Computed values

Task: estimate the MS-PBEl result for a (100) film of V5Mo2 (about 9 Å thick ({332} on the underlying cubic axes)).
Answer: average DOS within approximately ±0.2 eV of the Fermi level 1.033 states/eV per atom